First-principles data

DFT (r2SCAN) predicts that zinc(II) oxide (space group P63mc) has an E_form of -1.66 eV per atom. Measurements on ZnO (zincite, P63mc) find a formation enthalpy of -348.28 kJ/mol (298 K).
r2SCAN+D3(BJ) gives arsenic(III) iodide (space group R-3) (+0.8% [1-100] uniaxial strain) an E(ε) − E(0) of 0.147 meV per atom and a σ_uniaxial (tensile > 0) of 0.165 GPa.
PBE0@PBE gives O6Si2Sn (space group C2) (pressurized to 8 GPa) a theoretical band gap of 5.86 eV.
DFT-PBEsol gives CoCuTa2 (space group P4/mmm) a density ρ of 14.19 g/cm^3, an average distance from each atom to its closest neighbor of 2.663 angstrom, a cell parameter a of 2.765 angstrom, a lattice parameter c of 7.412 angstrom and a mean distance between the tantalum site and the 14 closest atoms of 2.859 angstrom.
DFT (r2SCAN) gives ordered Hg0.5Zn0.5S (space group P63mc) (pressurized to 3 GPa) a hole effective mass mh* harmonically averaged over directions of 0.308 m_0.
DFT (r2SCAN) predicts that Al6GaN7 (space group R3m) ((0001) biaxial strain, ε = +1%) has a theoretical band gap of 3.47 eV.
r2SCAN+rVV10 gives Sn2Ge2SeTe3 (space group Pm) (remark: doubtful: two programs disagree under rev-vdW-DF2) a cell parameter a of 4.691 angstrom.
DFT-PBE gives ordered SnSe0.5Te0.5 (space group P4/mmm) a theoretical band gap of 0.00 eV.
PET-MAD-S 1.6 (machine-learned potential) gives C6HfNbTa4 (space group P3m1) an E_form of -0.80 eV per atom.
PET-OMAD-S+D3(BJ) (machine-learned potential) predicts that AlGaS6Sc2 (space group R3) (-1% [0001] uniaxial strain) has a volume per atom of 18.5 Å^3/atom.
rVV10 predicts that Sn2BiTaO6 (space group Pmm2) has an effective mass of electrons of 0.59 m_0.
GFN1-xTB (tight binding) predicts that titanium(IV) sulfide (space group P-3m1) ((0001) biaxial strain, ε = -1.2%) (remark: doubtful: it relaxed to a cell whose proportions differ from the given one's by over 8%) has a lowest ω_opt(Γ) (< 0 if imaginary) of 229.3 cm-1.
SevenNet-0 (machine-learned potential) predicts that Ba2LaO6Ru (space group P-1) (+2% [100] uniaxial strain) (remark: doubtful) has an E(ε) − E(0) of 0.584 meV per atom and a σ_uniaxial (tensile > 0) of 1.138 GPa.
DFT-PBE predicts that 8H-zinc(II) sulfide ((0001) biaxial strain, ε = -1%) has a theoretical minimum direct band gap of 2.058 eV. Experiment gives unstrained ZnS (8H, P63mc) a band gap of 3.83 eV.
HSE06@PBE gives lanthanum yttriate (space group P3m1) ((10-10) biaxial strain, ε = -1%) a theoretical band gap of 5.84 eV.
DFT-PBE predicts that H2MgNi (space group P4/mmm) ((001) biaxial strain, ε = +2%) has a N(E) within ~0.2 eV of EF of 0.179 states/eV per atom, a mean magnitude of the group velocity on the Fermi surface of 7.595 10⁵ m/s and an average in-plane stress (σxx + σyy)/2 (tensile > 0) of 4.385 GPa.